Calculations on tantalum niobium phosphide (TaNb₃P₄) (C2) (+3% biaxial (001) strain at constant perpendicular cell length) with DFT (PBE) yield a calculated band gap E_g of 0.0 eV. With vdW-DF2, we obtain for a two-dimensional crystal of tin oxide (SnO₂) (+2% in-plane uniaxial strain perpendicular to the shortest lattice vector) (remark: doubtful) a directionally averaged hole effective mass (harmonic mean) of 4.195 mₑ. With DFT (PBE), we obtain for Co₃La₂Ge₃Si₂ (Ibam) a max. atomic spin moment m_s of 0.580 μ_B. With DFT (PBE), we obtain for TiZr₂SiO₈ (I-4m2) (-1% equibiaxial strain in (001)) an a-axis lattice constant of 6.702 Å, a lattice parameter c of 6.269 Å, a ρ_calc of 4.558 g/cm³, an avg. NN distance r_NN of 1.790 Å, a minimum distance from O to its nearest neighbors of 1.648 Å and a d_max from O to its first coordination shell of 1.798 Å. Calculations on simple cubic Bi (Pm-3m) with DFT (PBE) yield a density of states within about 0.2 eV of the Fermi energy of 0.564 states/eV per atom and an average band velocity magnitude at E_F of 16.48 10⁵ m/s. Calculations on NaFeO2 (R-3m) (+1.6% uniaxial strain along [0001], other dimensions held) with DFT-LDA yield a net magnetic moment μ of 0.2 μ_B/atom. Calculations on BaPbTi2O6 (P4/mmm) with DFT (PBEsol) yield a ρ_calc of 7.231 g/cm³, an avg. NN distance r_NN of 2.130 Å, an a-axis lattice constant of 3.951 Å, a lattice parameter c of 7.889 Å and a mean distance between the titanium site and the 6 closest atoms of 1.974 Å. Calculations on yttrium nickel gallium oxide (Y₂Ni₂Ga₂O₉) (Pbam) with PBE+U yield a net magnetic moment μ of 0.1 μ_B/atom.